Calculated properties

Within r²SCAN+rVV10 with HSE06 band edges, a ZrRu(100) [Pm-3m] contact on HfO2(11-1) [P21/c] (remark: this method failed a lab check: a barrier's change between two metals on one substrate) is found to have a Schottky barrier height for electrons of 1.26 eV and a Schottky barrier height for holes of 4.41 eV.

the a-AlYO3/4H-SiC heterojunction was studied in r²SCAN with hybrid band edges (remark: a learned potential made the glass; this method failed a lab check: barrier for electrons), where its conduction-band offset (AlYO3 minus 4H-SiC) equals 0.701 eV.

a ZrTe2(0001) [P-3m1] contact on MgO(100) [Fm-3m] was studied in r²SCAN+rVV10 with HSE06 band edges (remark: this method failed a lab check: a barrier's change between two metals on one substrate), where its Schottky barrier height for electrons equals 5.28 eV and its Schottky barrier height for holes equals 1.42 eV.

Within r²SCAN+rVV10 with HSE06 band edges, a ScSb(100) [Fm-3m] contact on CaO(100) [Fm-3m] (remark: this method failed a lab check: a barrier's change between two metals on one substrate) is found to have a Schottky barrier height for electrons of 2.00 eV and a Schottky barrier height for holes of 3.31 eV.

GaP(100) covered by Pd2Si was studied in r²SCAN with HSE06 band edges (remark: this method failed a lab check: a barrier's change between two contacts on one III–V crystal; this method failed a lab check: a barrier's change between two nitrides or other such compounds on Si or Ge), where its Schottky barrier height for electrons equals 1.32 eV and its Schottky barrier height for holes equals 0.911 eV.

Within r²SCAN+rVV10 with HSE06 band edges, Fd-3m LuRh2(100) on P63mc AlN(11-20) (remark: this method failed a lab check: a barrier's change between two metals on one substrate) is found to have a Schottky barrier height for electrons of 3.15 eV and a Schottky barrier height for holes of 2.49 eV.

Within r²SCAN+rVV10 with HSE06 band edges, an Au(110) [Fm-3m] contact on PbF4(001) [I4/mmm], fit 2 (remark: this method failed a lab check: a barrier's change between two metals on one substrate) is found to have a Schottky barrier height for electrons of 0.0279 eV and a Schottky barrier height for holes of 3.73 eV.

Within r²SCAN+rVV10 with HSE06 band edges, monolayer antimonene/Al(110) (remark: this method failed a lab check: a barrier's change between two contacts, against spectra) is found to have a Schottky barrier height for electrons of 0.724 eV and a Schottky barrier height for holes of 0.745 eV.